Formula, Symmetry, System, Functional, Calculated energy gap [eV], experimental value
ordered Cd0.75Hg0.25Te, #42, "ε_[110] = +0.75%, uniaxial", evGW0@r2SCAN, 1.08, "Cd0.75Hg0.25Te (alloy, F-43m): optical gap 1.03 eV (film, electrodeposited, annealed at 300 C, optical absorption)"
Na2PdO3, #12, -, GW (G0W0 from PBEsol), 2.32, -